* Ir₂B₃ [#194]: r2SCAN+rVV10 ΔHf -0.14 eV atom⁻¹
* AuCu2GaTe4 [Amm2]: r2SCAN mean atomic volume 27.3 Å^3/atom
* Pb₃HgTe₄ [#123], pressure: 8 GPa: SCAN (remark: doubtful) index of refraction n for 589 nm light 4.039
* Ti₂Sn [#194]: LDA density of electronic states g(E) within roughly 0.2 eV on either side of the Fermi level 0.605 states/eV per atom
* Cr₂Nb₂C₃ [#12]: r2SCAN density of electronic states g(E) within roughly 0.2 eV on either side of the Fermi level 0.521 states/eV per atom
* SrHfO3 [Cmcm]: PBEsol mean atomic volume 13.4 Å^3/atom
* In₅GaNAs₅ [#8], pressure: 6 GPa: r2SCAN density of electronic states g(E) within roughly 0.4 eV on either side of the Fermi level 0.083 states/eV per atom
* SrMg₂Au₂Si₂ [#166]: PET-MAD-S 1.6 (machine-learned potential) ΔHf -0.53 eV atom⁻¹
* Li4CdN2 [C2/m], +2.4% biaxial strain in the (0001) plane, other dimensions held: r2SCAN threshold energy for strong absorption (10 per micrometer) 2.264 eV, optical reflectivity at a wavelength of 589 nm 27.87 %, index of refraction n for 589 nm light 3.219, index of refraction n for 193 nm light 1.415, k at 193 nm 1.143
* TaPd₅Zn₄ [#123]: MACE-MPA-0 (machine-learned potential) ΔHf -0.52 eV atom⁻¹
* ordered Sn₀.₂Ge₀.₈S₀.₆Te₀.₄ [#160], +1.6% (0001) biaxial strain: r2SCAN average electron effective mass 0.27 m₀
* Sc3AlO [Pm-3m]: PBEsol mean atomic volume 16.4 Å^3/atom